{"compound": "PtAu15", "space_group": "P-6m2", "system": "neutral Au vacancy (site 3 of 5), 32-atom cell", "method": "r²SCAN", "average DOS within approximately ±0.4 eV of the Fermi level [states/eV per atom]": 0.310}
{"compound": "Al₈C₃N₄", "space_group": "R-3m", "system": "Al-site Mn (next to 1 C and 3 N), 1 in 24", "method": "r²SCAN+rVV10", "remark": "doubtful: it includes the strain energy of another functional's geometry", "energy of substitution [eV]": 2.34}
{"compound": "ilmenite magnesium titanate", "system": "Ti-site Er, 1 in 8", "method": "AK13", "total spin moment per cell [Bohr magnetons]": 4, "maximum local spin moment [Bohr magnetons]": 3.112}
{"compound": "AsBe₂PSr", "space_group": "I4mm", "system": "(100) facet, 7.4 Å film", "method": "GGA-PBEsol", "remark": "doubtful: the cells may differ in a second way, such as a distortion that only some of them made, so their differences needn't come from the stated change", "ionisation energy [eV]": 4.39}